Relaxed structures from a DFT study of these cases:
- solid Mn(C5H4I)(CO)3 (C5H4I has SMILES Ic1cc[cH-]c1); molecular crystal
- gaseous Mn(C5H4I)(CO)3 (C5H4I has SMILES Ic1cc[cH-]c1)

They can include metastable forms, forms that only their symmetry keeps from distorting, and reference structures, such as a clean host or a free molecule. Many lattices were held, and may come from another functional.

The crystal (Mn(C5H4I)(CO)3), relaxed in rev-vdW-DF2 with the lattice free:
{"group": "P2_12_12_1", "cell": {"a": 7.278, "b": 10.67, "c": 11.92}, "sites": [["C", "4a", 0.0262, 0.8765, 0.9348], ["C", "4a", 0.0316, 0.8088, 0.0377], ["C", "4a", 0.0534, 0.3844, 0.3771], ["C", "4a", 0.0623, 0.4945, 0.5457], ["C", "4a", 0.1118, 0.4978, 0.4296], ["C", "4a", 0.1427, 0.9967, 0.4528], ["C", "4a", 0.1622, 0.0865, 0.6523], ["C", "4a", 0.2185, 0.131, 0.1139], ["H", "4a", 0.0713, 0.3601, 0.2893], ["H", "4a", 0.0807, 0.8442, 0.8548], ["H", "4a", 0.0899, 0.5671, 0.6074], ["H", "4a", 0.0917, 0.7165, 0.0507], ["I", "4a", 0.2435, 0.3566, 0.8521], ["Mn", "4a", 0.1827, 0.9798, 0.0551], ["O", "4a", 0.0291, 0.9846, 0.3843], ["O", "4a", 0.0624, 0.132, 0.718], ["O", "4a", 0.2417, 0.2291, 0.1554]]}

A free molecule (8 C, 4 H, 1 I, 1 Mn and 3 O atoms), relaxed in rev-vdW-DF2:
17
pbc="F F F"
H 2.34 -0.618 -0.984
H 0.154 -0.465 -2.563
H 1.536 -1.457 1.477
H -2.005 -1.215 -1.094
O 2.125 2.195 1.279
O -2.002 1.538 2.112
O -0.836 2.685 -1.784
I -1.668 -2.297 2.093
C 1.249 1.574 0.823
C -1.227 1.166 1.325
C -0.523 1.865 -1.015
C 1.32 -0.852 -0.69
C 0.168 -0.774 -1.52
C 0.901 -1.286 0.612
C -0.976 -1.155 -0.75
C -0.507 -1.484 0.56
Mn -0.049 0.579 0.12

A free molecule (8 C, 4 H, 1 I, 1 Mn and 3 O atoms), relaxed in rev-vdW-DF2:
17
pbc="F F F"
H -2.129 -1.513 0.297
H -0.067 -1.632 2.06
H -1.111 -0.899 -2.133
H 2.214 -1.091 0.708
O -1.872 1.563 2.297
O -1.096 2.506 -1.817
O 2.127 2.319 0.937
I 2.221 -0.581 -2.638
C -1.168 1.186 1.446
C -0.706 1.749 -1.02
C 1.23 1.638 0.635
C -1.079 -1.35 0.067
C 0.01 -1.413 0.998
C -0.548 -1.024 -1.212
C 1.211 -1.126 0.291
C 0.871 -0.891 -1.079
Mn -0.106 0.559 0.161

A free molecule (8 C, 4 H, 1 I, 1 Mn and 3 O atoms), relaxed in rev-vdW-DF2:
17
pbc="F F F"
H 2.059 -1.072 1.234
H -0.098 -2.57 0.542
H 1.192 1.437 1.76
H -2.284 -0.98 0.647
O 1.692 -1.548 -2.443
O 1.399 2.61 -1.424
O -2.111 0.459 -2.469
I -2.095 2.238 1.684
C 1.063 -0.882 -1.719
C 0.892 1.609 -1.107
C -1.215 0.316 -1.736
C 1.029 -0.728 1.184
C -0.11 -1.518 0.818
C 0.577 0.593 1.459
C -1.262 -0.685 0.869
C -0.841 0.623 1.272
Mn 0.116 0.098 -0.572
